Calculated properties

Q: What does r²SCAN give for Hf2Mo2C3N [Pmmm]?
A: The average volume per atom is 11.4 Å3/atom.